Simulation summary

With WC, we obtain for SnP3 (space group Pmm2) (on the lattice of SnAs3) a calculated band-gap energy of 0.00 eV.

Calculations on silver dicyanamide (space group Pnma, orthorhombic) (ε_biax = +2% in the (001) plane, all other strains zero) with HSE yield a calculated band-gap energy of 4.96 eV.

Calculations on La2AuAg3 (space group Pmm2) (at 3 GPa) with r²SCAN yield a calculated band-gap energy of 0.00 eV.

Calculations on BeTe3Zn2 (space group P3m1, trigonal) (under 1 GPa) with HSEsol yield a calculated band-gap energy of 2.60 eV.

With HSE, we obtain for Ca3MgCdAl (space group I4/mmm) a calculated band-gap energy of 0.00 eV.

With SCAN+rVV10, we obtain for Br6GeLi2Sn (space group R3, rhombohedral) a calculated band-gap energy of 2.70 eV.

With optPBE-vdW, we obtain for MoRhV6 (space group Cmmm, orthorhombic) a calculated band-gap energy of 0.00 eV.

Calculations on GeTi3 (space group I4/mmm, tetragonal) with HSE yield a calculated band-gap energy of 0.00 eV.